Simulation summary

With PBEsol, we obtain for Cr6RuPdN2 in P4/mmm a N(E) within ~0.2 eV of E_F of 1.091 states/eV per atom, a spin polarization near the Fermi level of 15.82 % and a highest spin magnetic moment among all atomic sites of 1.859 Bohr magnetons.
With LDA (VWN), we obtain for WReS4 in No. 187 a N(E) within ~0.2 eV of E_F of 0.584 states/eV per atom.